DFT results

formula	case	method	N-Si bond length in the transition state (breaking bond) [Å]	rigid-slab imaginary frequency at the first-order saddle point, given as a positive number [cm-1]	q_Bader(ads) at the TS [e]	ZPE(TS) − ZPE(reactant state) [eV]
dissociation of adsorbed SiHN(C(CH3)(NCH(CH3)2))(CH(CH3)2) into adsorbed iPr-amd and adsorbed SiH on Co/Si-terminated CoSi(100)	iPr-amd: N,N'-diisopropylacetamidinate	rev-vdW-DF2	2.60	52	-0.31	-0.02